Formula  Space group  Case  Theory  Activation energy for migration in all three dimensions [eV]
zirconium cobalt phosphide ZrCoP  Pnma, no. 62  cobalt interstitial migration, path: the easiest that leads in all three directions  r2SCAN on a learned potential's paths  1.70